[DFT (PBE)] GaAlO3 (gallium aluminum oxide) in R-3, No. 148, (0001)-oriented surface, film thickness 4.5 Å: VBM depth below vacuum = 5.86 eV